Computed values

the filling of voids (the only filling that fitted) predicts that Co1 F6 K2 in Fm-3m, #225 (element: K) has an inserted K per f.u. of 1.